First-principles data

## OH-terminated α-cristobalite SiO2(101) with 4.9 single Si-OH groups per nm², band of the skeletal bend at N bonded to two C and Sn (mixed with the Sn-N stretch of N bonded to two C and Sn; skeletal bend at Sn bonded to three N and O; one mode per cell) at the reacting site after the step O-SiMe3* + Sn(NMe2)4 → O-Sn(NMe2)3* + SiMe3(NMe2) (earlier: SiMe3(NMe2) binds at O-H and loses NMe2 as HNMe2), cell area 1.6 nm²
rev-vdW-DF2 results
remark: such values missed their lab check in r2SCAN+rVV10; the product may have lower forms
harmonic wavenumber: 309 cm-1